{"compound": "barium oxide (Ba4O3)", "space_group": "P-43m", "method": "r2SCAN+rVV10", "heat capacity per unit mass at constant volume and 298 K [J/(g K)]": 0.273}
{"compound": "lanthanum silver indium sulfide (La2AgInS5)", "space_group": "Cmc2_1", "method": "r²SCAN", "max. EO coefficient r_ij [pm/V]": 1.64, "maximum n³r [pm/V]": 34.4, "maximum electro-optic figure of merit n³r/ε (ε along the field) [pm/V]": 1.63}
{"compound": "cubic ZnO2", "method": "r²SCAN", "mean force-constant self-term for Zn [N/m]": 143, "mean force-constant self-term for O [N/m]": 232}
{"compound": "Sr2AlVO5", "space_group": "Ima2", "system": "at 300 K", "method": "r2SCAN+U", "a-axis lattice thermal conductivity of a single 100 nm grain [W m-1 K-1]": 2.2, "intragranular κ_lat along the b axis (grain size 100 nm) [W m-1 K-1]": 3.2, "lattice thermal conductivity κ_L of an individual 100 nm crystallite along the c axis [W m-1 K-1]": 4.0}
{"compound": "orthorhombic inverse perovskite Ca3GeO", "space_group": "Pnma", "system": "O(1s) photoemission peak", "method": "HSE06", "electron binding energy with the valence band edge E_v taken as zero [eV]": 529.66}
{"compound": "Y3SbO3", "space_group": "C2/m", "method": "r²SCAN", "heat capacity per unit mass at constant volume and 298 K [J/(g K)]": 0.345}
{"compound": "BaIn2 intermetallic", "space_group": "Imma", "method": "r²SCAN", "T_c (μ* = 0.10) [K]": 0.00, "T_c (μ* = 0.16) [K]": 0.00}
{"compound": "ordered Zr0.5Ti0.5N", "space_group": "P4/mmm", "method": "r²SCAN", "EPC constant λ": 1.05, "Σλ_ν/λ for the three lowest phonon branches (ν = 1–3) [%]": 60, "T_c [K]": 17, "superconducting Tc from anisotropic theory [K]": 18, "McMillan superconducting critical temperature [K]": 18, "Tc (Allen-Dynes) [K]": 19}